DFT results

With r²SCAN, we obtain for Rb3V5O14 in P31m (remark: signs depend on the cell's orientation) an e11 component of the piezoelectric stress tensor of 0.12 C m⁻², an e15 component of the piezoelectric stress tensor of 0.43 C m⁻², an e31 component of the piezoelectric stress tensor of 0.11 C m⁻² and an e33 component of the piezoelectric stress tensor of 0.32 C m⁻². With r2SCAN+rVV10 and r2SCAN, we obtain for BaAg2SiSe3S in P1 (remark: signs depend on the cell's orientation) an e11 component of the piezoelectric stress tensor of 0.18 C m⁻², an e12 component of the piezoelectric stress tensor of -0.02 C m⁻², an e13 component of the piezoelectric stress tensor of 0.05 C m⁻², an e14 component of the piezoelectric stress tensor of 0.04 C m⁻², an e15 component of the piezoelectric stress tensor of 0.02 C m⁻² and an e16 component of the piezoelectric stress tensor of -0.08 C m⁻². With r2SCAN and HSE06, we obtain for La3Gd5O12 in I212121 (remark: signs depend on the cell's orientation) an e14 component of the piezoelectric stress tensor of -0.02 C m⁻², an e25 component of the piezoelectric stress tensor of 0.00 C m⁻² and an e36 component of the piezoelectric stress tensor of -0.02 C m⁻². With r2SCAN+rVV10 and r2SCAN, we obtain for GeSbF5 in P1 (remark: signs depend on the cell's orientation) an e31 component of the piezoelectric stress tensor of -0.38 C m⁻², an e32 component of the piezoelectric stress tensor of -0.42 C m⁻², an e33 component of the piezoelectric stress tensor of -0.67 C m⁻², an e34 component of the piezoelectric stress tensor of 0.15 C m⁻², an e35 component of the piezoelectric stress tensor of -0.07 C m⁻² and an e36 component of the piezoelectric stress tensor of -0.03 C m⁻².